{"formula": "SrTe3O8", "sg": "P4_2/m", "xc": "hybrid DFT (HSE06)", "theoretical band gap [eV]": 3.77}